Calculated properties

| formula | space group | case | method | remark | result |
|---|---|---|---|---|---|
| indium arsenide (InAs) | F-43m, No. 216 | (111) coherent twin boundary, twin related by rotation about the plane normal, not by reflection | HSE06 on r²SCAN geometries | not checked against measurements | fault energy per unit area 13.0 mJ/m² |
| reaction Ir(MeCp)* + H* → Ir* + MeCpH* on Ir(111) | - | MeCpH: 1-methylcyclopentadiene | optB88-vdW//rev-vdW-DF2 | this method puts whole depositions too far uphill | energy of reaction with all species adsorbed separately 1.06 eV |
| Si(100)-(2×1), with one H on each dimer atom, after replacing 3.4 H per nm² by Br | - | reaction H(surface) + HBr(g) → Br(surface) + H2(g), 1.18 nm² cell | rev-vdW-DF2//r²SCAN+rVV10 | r2SCAN+rVV10 missed its lab check on metals | mean differential reaction energy over the range from zero to this coverage -0.91 eV; coverage-averaged reaction energy, 1.7 nm⁻² → this coverage -0.91 eV |
| Mo_2/θ-TaN(0001) with 1 ML NH occupying the next N sites | - | adsorbed without reacting with the surface | DFT (PBEsol) | the same calculation in r2SCAN+rVV10 missed its lab check; rests on an intact structure that is metastable against reacting with the surface; an idealized termination | energy of the heaped or upright form less the flat-lying form 0.30 eV |
| Sc–Cu pair (neutral atoms, isolated) | - | lowest-energy state found, zero impact parameter, as a function of c.m. collision energy | scalar-relativistic CCSD(T) | not checked against measurements | classical turning point at 1 eV 1.826 Å; classical turning point at 3 eV 1.673 Å; classical turning point at 300 eV 0.709 Å; classical turning point at 1000 eV 0.514 Å; classical turning point at 3000 eV 0.3489 Å |
| I⁻ production by DEA to gas-phase InF₂I with InF₂ as the neutral fragment | - | - | B2GP-PLYP-D3(BJ)//ωB97X-D3(BJ) | not checked against measurements | 0 K thermochemical threshold energy -0.29 eV |
| aqueous conversion of [Hf(H3SiO4)(OH)(H2O)5]²⁺ (distorted pentagonal bipyramidal, singlet, ligand bound by 1 O, protonated at O ×3) to [Hf(H3SiO4)(OH)(H2O)4]²⁺ (octahedral, singlet, ligand bound by 1 O, protonated at O ×3) | - | balanced by liquid water; ligand, in any protonation state: silicate | PBE0-D3(BJ)/SMD//B3LYP-D4 with no outer waters | not checked against measurements | ΔG° at 25 °C 0.1 kJ/mol |
| interstitial O in amorphous In-Ga oxide (In:Ga = 2:1) | - | at a site where it rests at charge 0 as a peroxide ion, with O bonded to Ga at 2.03 Å, In at 2.17 Å, In at 2.58 Å, and O bonded to Ga at 2.13 Å, In at 2.23 Å | HISS | a learned potential made the glass; not checked against measurements, and a related check on crystals missed; a single hole may be bound too weakly; one site in one model | correlation energy U -1.73 eV |
| Cu in place of one Pd atom 2.3 Å below the Pd(111) surface | - | - | rev-vdW-DF2 | this method missed its lab check on pure metals | E_sub (Cu replacing Pd, solid Cu and Pd as references) -0.29 eV; impurity segregation energy, E(this site) − E(same site type 4.5 Å deep) -0.04 eV |
| the reaction CH3CC* + O* → CH2CC* + OH* on Ru(0001) | - | - | r²SCAN+rVV10//rev-vdW-DF2 | the same calculation in rev-vdW-DF2 missed its lab check | E_act vs. separately adsorbed reactants 1.61 eV |
| TiN(111) with a complete O monolayer at the would-be N positions and 1/3 ML of H bound to O | - | N atom (in C8H27MoN4; bonded to H, 2 C and Mo; donating 2 H bonds to O; one of 3 alike) of reacted Mo(NMe2)4 (turned into C8H27MoN4 (with H3 from the slab, on O)), surface coverage 1.08 nm⁻² | PBEsol ΔSCF on r²SCAN+rVV10 geometries | its lab check passed, but had no case like this; an idealized termination; other products may be lower; the hole is probably overscreened in this small cell | nitrogen 1s electron binding energy below the Fermi level after calibration against a single experimental peak 400.43 eV; N 1s relative binding energy (substrate line set to zero) 3.00 eV |
| F-loss channel forming ZrF₃(NH₃)⁻ in DEA to gaseous ZrF₄(NH₃) | - | - | r²SCAN-D4//ωB97X-D3(BJ) | not checked against measurements | 0 K thermochemical threshold energy 6.34 eV |
| amorphous InGaZnO4 | - | O atom (bonded to 1 In and 3 Zn; 3.35 Å from the defect) at interstitial H (charge +1; as a hydroxyl; nearest metals Zn at 2.3 Å, Zn at 2.4 Å, Zn at 2.5 Å, In at 2.5 Å and In at 2.7 Å) | r2SCAN meta-GGA | such values missed their lab check; a learned potential made the glass | electric quadrupole coupling constant C_Q of the O-17 nucleus -2.54 MHz; quadrupolar asymmetry 0.51 |
| a free-standing (101) film of 8 cation layers cut from non-polar orthorhombic (Pbcn) ZrO2 | - | indexed on a 5.0 × 5.6 × 5.2 Å cell, bare | HSE06 on r²SCAN+rVV10 geometries | not checked against measurements; the Pbcn crystal isn't quite a minimum; the film left that phase as it relaxed, and what it became depends on the search | slab energy in excess of the bulk crystal divided by the total area of both surfaces 1.078 J m⁻²; energy with respect to the bulk monoclinic (P21/c) phase 453.1 meV per cation; magnitude of the vacuum-level step across the film 0.01 eV |
| α-germanium | - | copper interstitial (Cuᵢ), lowest-energy configuration for each charge state | HSE06 hybrid DFT | - | principal value of the isotropic elastic dipole tensor, P, for q = +1 and EF = E_VBM (positive = expansive) 4.3 eV |
| Al(CH₃CH(CH₂)CH₃)3Cl* → Al(CH₃CH(CH₂)CH₃)3* + Cl* on the Al/Ir-terminated IrAl(110) surface | - | - | r²SCAN+rVV10//rev-vdW-DF2 | this method puts whole depositions too far uphill; a bond is so stretched that an adsorbate may be little more than its pieces | energy of reaction with all species adsorbed separately -0.25 eV |